Computed values

formula & space group & case & functional & remark & result \\
\hline
CaRuF$_6$ & P312 & - & r2SCAN meta-GGA & - & highest phonon frequency ω$_{max}$ 671 cm⁻¹; mean vibrational frequency 278 cm⁻¹; Debye temperature from the mean lattice vibrational frequency 534 K; largest phonon band gap 94 cm⁻¹; zero-point energy (ZPE) 51.8 meV per atom; specific heat at constant volume at 298 K 0.654 J/g·K \\
In$_4$As$_3$P & P$\bar{4}$3m & hole-type charge carriers & r2SCAN + SOC & The undoped crystal's own electrons and holes change the coefficient by 10 μV/K or more up to 10¹⁸ per cm³ at 600 K and up to 10¹⁹ at 900 K, and the second set's often at heavier doping and lower temperature too. Those values, of which some even have their sign reversed, hang on the gap, and on giving electrons and holes the same relaxation time. r2SCAN usually makes a gap too narrow. HSE06 gives these bands a gap of 0.57 eV & Seebeck coefficient at 900 K and a carrier concentration of 1e+18 cm⁻³ -88 μV/K; Seebeck coefficient at 900 K and a carrier concentration of 1e+19 cm⁻³ 295 μV/K; Seebeck coefficient at 900 K and a carrier concentration of 1e+20 cm⁻³ 258 μV/K; Seebeck coefficient at 900 K and a carrier concentration of 1e+21 cm⁻³ 115 μV/K \\